First-principles data

We ran DFT (PBEsol) on LaZrC (Pmmn) (remark: without LO-TO splitting) and found that its top zone-centre optical mode is 513 cm⁻¹.